Computed values

1T-PtS2 (space group P-3m1, #164)
functional: PBE0
remark: it relaxed far from the starting structure
formation energy per atom: -0.46 eV/atom
measured: formation enthalpy -26 kcal/mol (298 K)

Sm-Cu-In compound Sm2Cu2In (space group P4/mbm, #127)
functional: r2SCAN meta-GGA
formation energy per atom: -0.41 eV/atom

half-Heusler TiNiSb
functional: r²SCAN0
formation energy per atom: -0.64 eV/atom

C6H4Br5Mo2S4 (space group R-3, #148)
functional: r²SCAN+rVV10
formation energy per atom: -0.15 eV/atom